| crystal | system | method | remark | fixed-geometry +1 → 0 level above the valence-band edge of 4H-SiC [eV] | Franck-Condon relaxation energy in charge state 0 after the vertical transition from +1 [eV] | ΔQ between the relaxed geometries of charge states +1 and 0 [amu^½ Å] |
|---|---|---|---|---|---|---|
| C-on-Si substitution near the interface of a nitrided SiO₂ layer on 4H-SiC(112̄0) | 0.9 Å into the 4H-SiC from interface 1, at a site bonded to 1 C + 2 N + 1 O | HSE | one site in one model; this method missed its lab check; includes rebonding | 1.80 | 1.79 | 3.0 |